According to transition-state theory on optB88-vdW//r2SCAN+rVV10, bis(ethylbenzene)molybdenum adsorbed on Mo (110), bare (1.12 nm² supercell) (remark: not checked against measurements; a structure isn't fully relaxed; crowded by its periodic images; the adsorbed molecule has a nearly broken bond) has an Arrhenius desorption activation energy of the intact molecule at 250 °C of 3.45 eV, a log10 of the molecular desorption rate constant in s⁻¹ at 150 °C of -21.2, a log10 of the molecular desorption rate constant in s⁻¹ at 250 °C of -13.3, a log10 of the molecular desorption rate constant in s⁻¹ at 350 °C of -8.0 and a log10 of the molecular desorption rate constant in s⁻¹ at 450 °C of -4.2.
At the PBEsol (partly with r2SCAN force constants) + T-matrix and Boltzmann transport level, a fluorine substitutional on arsenic in zinc-blende gallium(III) arsenide (F-43m, No. 216) (neutral, off-site F, vacancy–interstitial-like, defect concentration 1×10²⁰ cm⁻³) (remark: the same calculation in r2SCAN missed its lab check) shows a lattice thermal conductivity (LTC) at T = 200 K of 22.4 W/mK, a lattice thermal conductivity (LTC) at T = 400 K of 13.6 W/mK and a lattice thermal conductivity (LTC) at T = 600 K of 9.84 W/mK.
According to DFT (r2SCAN), an extra Sn atom in hydrogenated amorphous silicon nitride (SiN:H) with 20% H (charge +4, mean over cells' lowest sites) (remark: the glass is a bond-switching model; the guest binds to a flaw of the glass in some cells) has a Bader charge on the Sn atom of 1.67 e and a total magnetization of 0 μB.
At the r2SCAN with semicore states level, an O atom (bonded to 2 In and 2 Zn at 1.94 to 2.17 Å) in a-InGaZnO<sub>4</sub> (undefected host, quenched structure no. 1) (remark: such values missed their lab check; a learned potential made the glass) shows a ¹⁷O C_Q of 1.78 MHz.
At the HSE06 on r2SCAN geometries level, Al substituting for Ge at the 90° Shockley partial in Ge (germanium) (Fd-3m, No. 227) (Burgers vector 1/6⟨112⟩, line along ⟨110⟩, glide plane (111), core structure: glide set, with the double-period reconstruction, one defect per 16.1 Å of line) (remark: the same calculation in r2SCAN missed its lab check in Si; an electronic state is unsure) shows an E<sub>b</sub> to the dislocation (q = -1, E<sub>b</sub> > 0 attractive) of 0.34 eV.
At the harmonic transition-state theory on rev-vdW-DF2 level, the reaction TiH* → Ti* + H* on N/Ti-terminated TiN(100) (remark: this method missed its lab check on barriers) shows a log10 k<sub>fwd</sub> (s⁻¹) at 200 °C of 1.0, a log10 k<sub>fwd</sub> (s⁻¹) at 300 °C of 3.0, a log10 k<sub>fwd</sub> (s⁻¹) at 400 °C of 4.5 and a base-10 logarithm of the per-site reverse rate constant in s⁻¹ at 300 °C and unit coverages of 10.7.
According to transition-state theory on rev-vdW-DF2//r2SCAN+rVV10, (cyclopentadienyl)trimethoxohafnium adsorbed on a full inhibitor layer of bis(dimethylamino)dimethylsilane (bound by SiMe2(NMe2)2 + H* → SiC4H12N* + C2H7N; 2.1 per nm²) on amorphous SiO<sub>2</sub> with 4.1 OH/nm² (1.45 nm² supercell) (remark: not checked against measurements; one patch of a glass that a learned potential made; the slab has a lower form; with estimated vibrations) has a log10 of the molecular desorption rate constant in s⁻¹ at 150 °C of 12.4.
At the r2SCAN+rVV10 level, polar orthorhombic (Pca21) HfO<sub>2</sub> (+3% biaxial strain in the (011) plane of the film) shows an average volume per cation of 34.37 Å^3, a d<sub>polar</sub>, anion average, referenced to fluorite sites of 0.250 Å and a (σ<sub>xx</sub> + σ<sub>yy</sub>)/2 with z along the plane normal, tensile positive of 9.9 GPa.
According to rev-vdW-DF2, CH<sub>3</sub>N on Ru(0001) has a d<sub>min</sub>(N–Ru), adsorbate N to surface Ru of 2.01 Å, a d(C–H) in the adsorbate of 1.10 Å and a d(C–N) in the adsorbate of 1.46 Å.
According to B2GP-PLYP-D3(BJ)//ωB97X-D3(BJ), the gas-phase ion-pair formation e⁻ + NH → N⁺ + H⁻ + e⁻ (remark: not checked against measurements) has a thermodynamic threshold (T = 0 K) of 17.34 eV.
At the scalar-relativistic ωB97M-V level, the hydrogen–tantalum neutral-atom pair in isolation (spin treatment: unrestricted, state: lowest found) (remark: unlike r2SCAN's) shows a difference between the numbers of majority- and minority-spin electrons at 0.5 Å of 2, a difference between the numbers of majority- and minority-spin electrons at 0.9 Å of 2, a difference between the numbers of majority- and minority-spin electrons at 1 Å of 2, a difference between the numbers of majority- and minority-spin electrons at 1.1 Å of 2, a difference between the numbers of majority- and minority-spin electrons at 1.2 Å of 2 and a difference between the numbers of majority- and minority-spin electrons at 1.3 Å of 2.
According to r2SCAN+rVV10, a single molybdenum adatom on Ta(110) whose surface layer is a quarter Pb (remark: the adatom is metastable, as it's lower once it enters or rearranges the surface; the added element's arrangement is assumed) has an energy change for site exchange with a surface atom of -2.330 eV.